DFT results

## OH-terminated α-cristobalite SiO₂(101) with 4.9 single Si-OH groups per nm², loss peak (mostly the bend of OH bonded to Al and Si) in the infrared difference spectrum (after less before, reacting groups only, field normal to the surface, 20 cm-1 line width) of the step Al-O-H* + HfCl4 → Al-O-HfCl3* + HCl (earlier: AlMe3 monomer binds at O-H and loses Me as CH4, then H2O replaces the grafted group's Me with OH, releasing CH4 (twice)), in-plane cell area of 1.6 nm²
r2SCAN+rVV10 results
remark: such values missed their lab check in r2SCAN+rVV10; the product may have lower forms
harmonic wavenumber: 1147 cm-1